DFT results

With r2SCAN+rVV10, we obtain for Mo(CO)6 adsorbed on hydroxylated wurtzite ZnO(10-10), with 3.0 terminal OH, 3.0 bridging OH and 3.0 H2O per nm² (coverage 0.75 per nm², intact) a shortest nonbonded distance from adsorbate O to surface Zn of 3.26 Å.